Calculated properties

Task: estimate the HSE06 result for the (110) surface of Ga8SbAs7 (space group F-43m) (ending in Ga4SbAs3 over Ga4As4, from the bulk band edges).
Answer: electron affinity (EA) 4.24 eV

Q: What does r2SCAN give for a (110) slab of VAs (vanadium monoarsenide) (space group Cmcm, #63) (As termination above 2 V)?
A: The vertical relaxation of surface arsenic (negative towards the centre of the slab) is -0.01 angstrom.